Simulation summary

Ga<sub>3</sub>TiPt<sub>4</sub>Ge<sub>4</sub> (P-43m)
functional: optB86b-vdW
density of states within about 0.4 eV of the Fermi energy: 0.378 states/eV per atom

NbSnHf<sub>2</sub>O<sub>8</sub> (Cmm2)
functional: r²SCAN
density of states within about 0.4 eV of the Fermi energy: 0.246 states/eV per atom

GaAgPtPd (I4/mmm)
functional: GGA-PBEsol
density of states within about 0.4 eV of the Fermi energy: 0.269 states/eV per atom
shear modulus (VRH average): 55.43 GPa
aggregate Young's modulus Y (VRH): 150.3 GPa
highest Gamma-point phonon wavenumber of the calculated cell: 228.9 1/cm
ΔE<sub>mix</sub> vs. P4/mmm Pt<sub>2</sub>AgGa and P4/mmm Pd<sub>2</sub>AgGa: -12.55 meV/atom
Poisson's ratio (Hill): 0.356

Al<sub>6</sub>N<sub>4</sub>PAs (P3m1)
functional: MGGAC
density of states within about 0.4 eV of the Fermi energy: 0.050 states/eV per atom

AlNiPtCo<sub>2</sub>Si (I2<sub>1</sub>2<sub>1</sub>2<sub>1</sub>), -1% biaxial strain parallel to (100)
functional: HSE
density of states within about 0.4 eV of the Fermi energy: 0.490 states/eV per atom
total energy per atom referenced to zero strain: 2.483 meV/atom
direction-averaged in-plane stress σ<sub>ip</sub> (positive for tension): -3.033 GPa

SnAg<sub>5</sub> (P2/m)
functional: HSE
density of states within about 0.4 eV of the Fermi energy: 0.257 states/eV per atom

Ti2Cd (C2/m)
functional: WC
remark: doubtful: the average over energy may be far from the value at the Fermi level itself, and can even change the other way
density of states within about 0.4 eV of the Fermi energy: 0.783 states/eV per atom

MoVTa<sub>10</sub> (I4/mmm)
functional: r²SCAN
density of states within about 0.4 eV of the Fermi energy: 1.217 states/eV per atom
highest Gamma-point phonon wavenumber of the calculated cell: 225.0 1/cm
ΔE<sub>mix</sub> vs. P4/mmm Ta<sub>5</sub>V and P4/mmm Ta<sub>5</sub>Mo: -0.107 meV/atom